Calculated properties

## amorphous phase of InGaZnO₄ (3 K/ps quench), O atom (bonded to 3 In and 1 Zn; 3.34 Å from the defect) at interstitial H (charge -1; as a hydroxyl; nearest metals Ga at 2.4 Å, Ga at 2.4 Å, In at 2.6 Å, In at 2.7 Å and In at 2.9 Å)
r2SCAN results
remark: such values missed their lab check; a learned potential made the glass; metals trap two of the electrons, and in HSE06 such forms are almost never as stable as charge +1
¹⁷O C_Q: 3.00 MHz
EFG tensor asymmetry: 0.67